Calculations on amorphous Sn67In19Al8Zn6 oxide with r²SCAN with HSE06's shift (remark: a learned potential made the glass) yield a theoretical Tauc gap of 2.23 eV and a refractive index at 633 nm of 2.074.
Calculations on amorphous Hf35La25Y25Ti15 oxide with r²SCAN with HSE06's shift (remark: a learned potential made the glass) yield a theoretical Tauc gap of 4.67 eV and a refractive index at 633 nm of 2.075.
With r²SCAN with HSE06's shift, we obtain for glassy Ge34Te50Se16 (at.%) (remark: a learned potential made the glass; this method failed a lab check: Tauc gap, between like materials) a theoretical Tauc gap of 0.676 eV.
Calculations on glassy Ge14Te14Se58S14 (at.%) with r²SCAN with HSE06's shift (remark: a learned potential made the glass; this method failed a lab check: Tauc gap, between like materials) yield a theoretical Tauc gap of 1.35 eV.
Calculations on glassy Ge17As20Te6Se57 (at.%) with r²SCAN with HSE06's shift (remark: a learned potential made the glass; this method failed a lab check: Tauc gap, between like materials) yield a theoretical Tauc gap of 1.56 eV.
With r²SCAN with HSE06's shift, we obtain for amorphous Ge21Si18S61 (remark: a learned potential made the glass; this method failed a lab check: Tauc gap, between like materials) a theoretical Tauc gap of 2.38 eV.
With r²SCAN with HSE06's shift, we obtain for amorphous Al56Hf35Nb9 oxide (remark: a learned potential made the glass) a theoretical Tauc gap of 4.24 eV and a refractive index at 633 nm of 1.906.
With r²SCAN with HSE06's shift, we obtain for glassy Sb33Te52Se15 (at.%) (remark: a learned potential made the glass; this method failed a lab check: Tauc gap, between like materials) a theoretical Tauc gap of 0.714 eV.
With r²SCAN with HSE06's shift, we obtain for glassy TiO2–SrO (54 mol% TiO2, 46 mol% SrO) (remark: a learned potential made the glass) a theoretical Tauc gap of 4.55 eV and a refractive index at 633 nm of 2.009.
With r²SCAN with HSE06's shift, we obtain for glassy SiO2–B2O3–P2O5 (73.4 mol% SiO2, 14.6 mol% B2O3, 12 mol% P2O5) (remark: a learned potential made the glass) a theoretical Tauc gap of 7.87 eV and a refractive index at 633 nm of 1.465.
With r²SCAN with HSE06's shift, we obtain for glassy Zr0.88Y0.12O1.34N0.4 (remark: a learned potential made the glass) a theoretical Tauc gap of 3.51 eV and a refractive index at 633 nm of 2.357.
With r²SCAN with HSE06's shift, we obtain for glassy SiO2–Al2O3–P2O5 (64.9 mol% SiO2, 19.6 mol% Al2O3, 15.5 mol% P2O5) (remark: a learned potential made the glass) a theoretical Tauc gap of 7.24 eV and a refractive index at 633 nm of 1.484.
Calculations on glassy ZrO2–HfO2–Al2O3 (66.3 mol% ZrO2, 25 mol% HfO2, 8.7 mol% Al2O3) with r²SCAN with HSE06's shift (remark: a learned potential made the glass) yield a theoretical Tauc gap of 5.19 eV and a refractive index at 633 nm of 2.115.
Calculations on glassy Ge20As26P14Te40 (at.%) with r²SCAN with HSE06's shift (remark: a learned potential made the glass; this method failed a lab check: Tauc gap, between like materials) yield a theoretical Tauc gap of 0.513 eV.
Calculations on glassy Si0.61B0.34Al0.05O1.36N0.3 with r²SCAN with HSE06's shift (remark: a learned potential made the glass) yield a theoretical Tauc gap of 6.45 eV and a refractive index at 633 nm of 1.538.
With r²SCAN with HSE06's shift, we obtain for amorphous Ti59Hf25Zr10Al6 oxide (remark: a learned potential made the glass) a theoretical Tauc gap of 4.09 eV and a refractive index at 633 nm of 2.310.
With r²SCAN with HSE06's shift, we obtain for glassy ZrO2–La2O3–Al2O3–HfO2 (55.7 mol% ZrO2, 13.9 mol% La2O3, 12.7 mol% Al2O3, 17.7 mol% HfO2) (remark: a learned potential made the glass) a theoretical Tauc gap of 5.34 eV and a refractive index at 633 nm of 2.050.
Calculations on glassy Ge22Sb23Te55 (at.%) with r²SCAN with HSE06's shift (remark: a learned potential made the glass; this method failed a lab check: Tauc gap, between like materials) yield a theoretical Tauc gap of 0.477 eV.
Calculations on glassy Ge10As18Sb31S41 (at.%) with r²SCAN with HSE06's shift (remark: a learned potential made the glass; this method failed a lab check: Tauc gap, between like materials) yield a theoretical Tauc gap of 0.983 eV.
Calculations on glassy SiO2–Al2O3–B2O3 (83.7 mol% SiO2, 11 mol% Al2O3, 5.2 mol% B2O3) with r²SCAN with HSE06's shift (remark: a learned potential made the glass) yield a theoretical Tauc gap of 7.10 eV and a refractive index at 633 nm of 1.485.
Calculations on glassy Si0.7Al0.23Ba0.07O0.87N0.63 with r²SCAN with HSE06's shift (remark: a learned potential made the glass) yield a theoretical Tauc gap of 5.17 eV and a refractive index at 633 nm of 1.767.
With r²SCAN with HSE06's shift, we obtain for glassy Hf0.31Zr0.31Al0.25Si0.13O1.18N0.46 (remark: a learned potential made the glass) a theoretical Tauc gap of 3.71 eV and a refractive index at 633 nm of 2.166.
Calculations on glassy Nb2O5–Ta2O5–WO3 (60.4 mol% Nb2O5, 28.3 mol% Ta2O5, 11.3 mol% WO3) with r²SCAN with HSE06's shift (remark: a learned potential made the glass) yield a theoretical Tauc gap of 4.19 eV.
With r²SCAN with HSE06's shift, we obtain for glassy HfO2–Sc2O3–SiO2 (85.2 mol% HfO2, 9.3 mol% Sc2O3, 5.5 mol% SiO2) (remark: a learned potential made the glass) a theoretical Tauc gap of 5.52 eV and a refractive index at 633 nm of 2.074.